DFT results

formula, symmetry, system, functional, remark, work function [eV]
P2RuSc6(10-10) surface, P-62m, 18.5 Å film, LDA, -, 3.08
Pt2Ta(001) surface, Pnma, 4.3 Å film, PBEsol, -, 4.35
IrSnY(001) surface, Pnma, 15.9 Å film, HSE06, -, 3.37
CuIr2La2(100) surface, Immm, 4.3 Å film, r²SCAN, -, 2.57
HfNTi(11-20) surface, P3m1, 12.4 Å film, SOGGA, -, 3.15
CO2Rb(010) surface, Pbam, 16.9 Å film, LDA, doubtful, 4.11
TiMo8, C2/m, "(010) surface, 4.4 Å film", r²SCAN, -, 4.47
Pt3CuAl6, P3m1, "(11-20) surface, 8.4 Å film", r²SCAN, -, 4.78
AgW(100) surface, Cmme, 9.4 Å film, PBEsol, -, 4.24
Ga3Mn2Ti, -, "(100) surface slab, about 8 Å thick ({110} on the underlying tetragonal axes), with Zn for the outermost Ga", r²SCAN, doubtful, 4.31
Al2MgPt5(100) surface, I4/mmm, 10.0 Å film, r2SCAN+D3(BJ)-ATM, -, 4.76
Hf3Se(010) surface, Cmcm, 10.2 Å film, N12, -, 3.52
AlBaGa(100) surface, P4/nmm, 6.7 Å film, optB88-vdW, -, 3.18
I2PdSe6, -, "substitutional Bi impurity at the Se site (site 2 of 3) in a sheet, 1 in 24", SOGGA, "doubtful: a missing or small moment may come from starting with too little spin, or none", 4.80
AlCu4, -, "(110) surface slab, about 12 Å thick ({210} on the underlying cubic axes), with Ni for the outermost Cu", HSE06, -, 4.40
nickel(II) telluride, R3m, "two-dimensional structure, 3 layers", HSE06+D3(BJ), -, 4.94